Computed values

crystal, symmetry, system, method, result
NiCuAl4Ru6, P3m1, -, HISS, theoretical band gap 0.00 eV
Cu4Pt5Co, P4/mmm, -, EAM (force field), elastic constant C44 84.67 GPa; Poisson's ratio (Hill average) 0.375; longitudinal speed of sound in a polycrystal 4.055 km/s; transverse speed of sound in a polycrystal 1.816 km/s; elastic Debye temperature 260.6 K
C5H13O3P, P21/c, -, HSE06+D3, mean electron mass 0.66 electron masses
Zn4CdSe3Te2, Cm, -, AM05, mean electron mass 0.09 electron masses
C4H5N3Se, P-1, -, rev-vdW-DF2, theoretical smallest direct gap 3.296 eV
Mo2TiSe6, P-31m, -, r2SCAN+rVV10, density of states within about 0.2 eV of the Fermi level 0.430 states/eV per atom
NiCaO, P42/mmc, -, HSE06 hybrid DFT, shear modulus (Hill average) 52.36 GPa; Young's modulus (Hill average) 133.8 GPa; elastic constant C11 284.9 GPa; elastic constant C12 48.87 GPa; elastic constant C13 37.86 GPa; elastic constant C33 138.0 GPa
Fe2Co3Al, C2/m, -, HSE06 hybrid DFT, net moment 1.91 μB per atom
kyanite (Al2SiO5), P-1, -1.6% uniaxial strain along [100], DFT (PBEsol), "hole mass (harmonic mean over directions) 2.491 m_e; energy relative to the unstrained cell 2.630 meV/atom; uniaxial stress, positive in tension -5.421 GPa"
LiO2Br, Cmcm, -, rev-vdW-DF2, shear modulus (Hill average) 18.18 GPa; Young's modulus (Hill average) 45.74 GPa; Poisson's ratio (Hill average) 0.258
ScO2, C2/m, -1.2% (001) biaxial strain, HSE06 hybrid DFT, "theoretical smallest direct gap 5.367 eV; energy relative to the unstrained cell 3.164 meV/atom; mean in-plane stress, positive in tension -4.106 GPa"
Sn2CaRb2Se4, C2/m, -, HSE06 hybrid DFT, mean distance from the Ca site to its 6 nearest neighbours 3.006 Å